Simulation summary

* orthorhombic Sc<sub>3</sub>HfN<sub>4</sub> [No. 65]: r2SCAN meta-GGA single-crystal elastic constant C11 465 GPa, single-crystal elastic constant C12 112 GPa, single-crystal elastic constant C13 107 GPa, single-crystal elastic constant C22 472 GPa, single-crystal elastic constant C23 111 GPa, single-crystal elastic constant C33 473 GPa